When neutral antisite Ti on the Ta sublattice (Ti<sub>Ta</sub>) in orthorhombic Si<sub>4</sub>TaTi (No. 22) (36-atom cell, from the pure elements) is calculated with WC (remark: doubtful: it includes the strain energy of another functional's geometry), the formation energy E<sub>f</sub> is -0.36 eV.

We ran SevenNet-l3i5 (machine-learned potential) on triclinic C<sub>4</sub>NbWZr<sub>2</sub> (No. 2) and found that its atomic volume is 12.0 A^3/atom.

We ran DFT-PBEsol on the (110) surface of VRuSi (F-43m) (4.0 Å film) and found that its density of electronic states g(E) within roughly 0.2 eV on either side of the Fermi level is 1.444 states/eV per atom.

When monoclinic ordered W<sub>0.5</sub>Mo<sub>0.5</sub>O<sub>3</sub> (No. 6) is calculated with HSE06@PBE, the calculated bandgap is 2.96 eV.

We ran MACE-MPA-0 (machine-learned potential) on TlAg (Pm-3m) and found that its arithmetic mean of the Voigt and Reuss shear moduli is 2.18 GPa, its Hill Young's modulus E<sub>H</sub> is 6.41 GPa, its mixing enthalpy (reference states: Tl and Ag, both in space group Im-3m) is 125.3 meV atom⁻¹ and its ν<sub>H</sub> is 0.471.

When substitutional Zn on the Al site (Zn<sub>Al</sub>) in cubic ordered AlAs<sub>0.75</sub>P<sub>0.25</sub> (No. 215) (1 in 16) is calculated with DFT-r2SCAN, the unit-cell parameter a is 5.622 Å, the ⟨d<sub>NN</sub>⟩ (dopant site, 4-fold coordination) is 2.433 Å and the change in average atomic volume is -0.129 %.

When hexagonal HfN(10-10) surface (No. 194) (5.4 Å film) is calculated with DFT-PBEsol, the density of electronic states g(E) within roughly 0.2 eV on either side of the Fermi level is 0.331 states/eV per atom.

We ran DFT-r2SCAN on the (110) surface of BaMg2Tl (Fm-3m) (8.1 Å film) and found that its vacuum work function is 3.12 eV.

When substitutional Bi on the Sn site (Bi<sub>Sn</sub>) in monoclinic GeN<sub>4</sub>SiSn (No. 8) (1 in 4) is calculated with vdW-DF2, the calculated largest E<sub>g</sub> near the Fermi energy is 0.323 eV and the calculated E<sub>gap</sub> (HOMO-LUMO) is 0.000 eV.

We ran revPBE on Au9Cd3SnPb2 (R3) (remark: doubtful: the cell and its end members may not have kept one structure) and found that its enthalpy of mixing ΔH<sub>mix</sub> from the P3m1 end members Au<sub>3</sub>CdPb and Au<sub>3</sub>CdSn is -0.503 meV atom⁻¹.

We ran DFT-PBEsol on hexagonal C<sub>2</sub>HfSi (No. 186) and found that its formation energy from the elements is -0.06 eV atom⁻¹.

When a neutral Se vacancy defect (Vac<sub>Se</sub>) (site 1 of 3) in a sheet of Nb<sub>2</sub>PdS<sub>3</sub>Se<sub>3</sub> (27-atom cell) is calculated with DFT-r2SCAN (remark: doubtful), the vacuum work function is 5.36 eV.

We ran DFT-PBE on orthorhombic Al<sub>2</sub>GaSb<sub>3</sub>(010) surface (No. 44) (19.8 Å film) and found that its E<sub>vac</sub> − E<sub>VBM</sub> is 4.69 eV.

When substitutional Ta on the Sc site in NaMg4Sc (F-43m) (1 in 4) is calculated with DFT-PBEsol, the unit-cell parameter a is 8.309 Å, the ⟨d<sub>NN</sub>⟩ (dopant site, 16-fold coordination) is 3.401 Å and the change in average atomic volume is -3.194 %.

When Nb at a substitutional site (Nb<sub>W</sub>) in cubic W (No. 229) (12.5% Nb) is calculated with DFT-PBEsol (remark: doubtful: the k-mesh, or the interpolation on it, may be too coarse), the density of electronic states g(E) within roughly 0.4 eV on either side of the Fermi level is 0.433 states/eV per atom.

We ran DFT-PBEsol on the (100) surface of Ni2TlS2 (I4/mmm) (3.7 Å film) and found that its surface formation energy is 0.44 J/m2.

When substitutional Cl on the S site (Cl<sub>S</sub>) (site 1 of 5) in monoclinic Cd<sub>4</sub>Hg<sub>2</sub>S<sub>5</sub>Se (No. 8) (1 in 15) is calculated with PET-OMAD-S+D3(BJ) (machine-learned potential), the substitution energy E<sub>sub</sub> is -0.13 eV.

We ran DFT-PBEsol on a sheet of Mo2WTe6 and found that its average nearest-neighbour interatomic distance is 2.701 Å, its separation of the outermost nuclei along the surface normal is 3.609 Å, its unit-cell parameter a is 6.037 Å, its average distance from Mo to its 6 nearest neighbors is 2.701 Å and its average distance from W to its 6 nearest neighbors is 2.707 Å.

When substitutional Cd on the In site (Cd<sub>In</sub>) in orthorhombic BrIn (No. 63) (1 in 12) is calculated with DFT-PBE, the unit-cell parameter a is 4.663 Å, the lattice constant b is 12.59 Å, the c lattice constant is 4.516 Å, the ⟨d<sub>NN</sub>⟩ (dopant site, 5-fold coordination) is 3.169 Å and the change in average atomic volume is -3.186 %.

When a neutral N vacancy defect (Vac<sub>N</sub>) (site 5 of 6) in monoclinic AlBInN<sub>3</sub> (No. 8) (36-atom cell, from the pure elements) is calculated with PET-OMat-S (machine-learned potential), the formation energy E<sub>f</sub> is 3.55 eV.

We ran DFT-PBEsol on rhombohedral Bi (R-3m) (remark: doubtful) and found that its density of electronic states g(E) within roughly 0.2 eV on either side of the Fermi level is 0.045 states/eV per atom.

We ran DFT-r2SCAN on rhombohedral Ga<sub>3</sub>GdO<sub>6</sub> (No. 146) and found that its maximum atom-resolved spin moment is 6.751 μ_B.

When a neutral Mn vacancy defect (Vac<sub>Mn</sub>) in monoclinic Ba<sub>2</sub>MnO<sub>3</sub> (No. 15) (24-atom cell, from the pure elements) is calculated with DFT-PBE (remark: not the ground state; doubtful), the formation energy E<sub>f</sub> is 0.22 eV.

When a two-dimensional (2D) nanosheet of rhombohedral ordered InSe<sub>0.5</sub>S<sub>0.5</sub> (No. 160) (2 layers) is calculated with r2SCAN+D3(BJ) (remark: doubtful), the E<sub>vac</sub> − E<sub>VBM</sub> is 6.26 eV.